Q: What does rev-vdW-DF2//r2SCAN+rVV10 give for the reaction HfCl4 → HfCl3* + Cl* (dissociative adsorption) on bare β-Si₃N₄(0001) (surface cell area 1.50 nm²) (remark: not checked against measurements)?
A: The reaction energy ΔE, separated reactants → product, at the most favorable site found is -5.62 eV.

Q: What does harmonic transition-state theory on rev-vdW-DF2 give for the reaction CN* → C* + N* on Si-terminated CoSi2(111) precovered with 16.1 Si per nm² (1.12 nm² surface supercell) (remark: this method missed its lab check on clean surfaces' barriers; the saddle has no imaginary mode on a rigid slab; the surface itself rearranges)?
A: The 200 °C forward rate constant, log10(k/s⁻¹) is -7.2, the 300 °C forward rate constant, log10(k/s⁻¹) is -4.0 and the 400 °C forward rate constant, log10(k/s⁻¹) is -1.8.

Q: What does r2SCAN ΔSCF give for an In atom (neighbours O at 2.14, 2.17, 2.17, 2.21, 2.28 and 2.45 Å; nearest metal Zn at 3.16 Å) in amorphous 3:1:2 indium-gallium-zinc oxide (melt-quench model no. 2, without defects) (remark: not checked against measurements; a learned potential made the glass)?
A: The In 3d BE shift vs. mean In BE of the defect-free film is 0.18 eV.

Q: What does r2SCAN+rVV10//rev-vdW-DF2 give for loss of a C atom from CNH₂* to the Cu(111) surface, leaving NH₂* + C* (remark: the same calculation in rev-vdW-DF2 missed its lab check)?
A: The forward barrier Ea,fwd, referenced to the adsorbed reactant is 2.33 eV.

Task: estimate the RPBE//rev-vdW-DF2 result for Al(N(CH₃)₂)(Me-amd)(ads) → Al(N(CH₃)₂)(ads) + Me-amd(ads) on RhAl(110) (Al/Rh termination) (Me-amd: N,N'-dimethylacetamidinate).
Answer: forward barrier Ea,fwd, referenced to the adsorbed reactant 1.28 eV

Task: estimate the transition-state theory on r2SCAN+rVV10 result for the reaction MoO2Br2 → MoO2Br* + Br* at a full inhibitor layer of acetic acid (bound by AcOH → C2H3O* + O* + ½ H2; 3.9 per nm²), less one molecule per cell, on bare Mo(110) (1.54 nm² cell, gas at 10 Pa) (remark: not checked against measurements; an unconfirmed saddle; the product can fall back, so it assumes a further step that takes 1 s; with estimated vibrations).
Answer: log10(net TOF / s⁻¹) at 250 °C, without competing reactions 1.6, log10(net TOF / s⁻¹) at 400 °C, without competing reactions 1.2 and log10(net TOF / s⁻¹) at 550 °C, without competing reactions 1.0

Q: What does rev-vdW-DF2 give for Ge-substituted NiAl(100) (Al-terminated, one Al → Ge, site depth 5.7 Å)?
A: The height of Ge relative to the top atomic plane of the clean surface is -5.73 angstrom, the Ge displacement from the ideal lattice site is 0.00 angstrom, the shortest Ge–Ni distance is 2.46 angstrom, the shortest Ge–Al distance is 2.88 angstrom, the Bader charge of the germanium atom is -0.06 e and the max. host atom displacement is 0.03 angstrom.

Task: estimate the PBE0-D3(BJ) result for the gas-phase reaction SnMe(NMe2)3 + NH3 → SnMe(NH2)(NMe2)2 + HNMe2.
Answer: modulus of the imaginary harmonic frequency of the transition structure 1219 cm-1, transition-state N-H bond length (bond being broken) 1.319 angstrom, transition-state Sn-N bond length (bond being broken) 2.206 angstrom, transition-state N-H bond length (bond being formed) 1.263 angstrom and transition-state Sn-N bond length (bond being formed) 2.335 angstrom